According to RPBE//rev-vdW-DF2, Ru(cyclo[CH2CHCHCHCHCH]) adsorbed on the Ru(10-15) surface pre-covered with O at 13.3 atoms per square nanometre (1.35 nm² cell) (remark: the same calculation in rev-vdW-DF2 missed its lab check on clean surfaces; an adsorbate's ring lies on the surface, and has nearly left its metal; the search may have missed a lower arrangement of the layer; it binds differently on the clean surface) has a change in adsorption energy from the clean surface (positive if weaker) of 1.75 eV.
At the RPBE//rev-vdW-DF2 level, adsorbed MoO2F2 on Mo(110) with preadsorbed C2H5 at 3.6 per nm² (1.12 nm² cell) (remark: the same calculation in rev-vdW-DF2 missed its lab check on clean surfaces; it may split as it lands) shows a change in adsorption energy from the clean surface (positive if weaker) of 0.46 eV.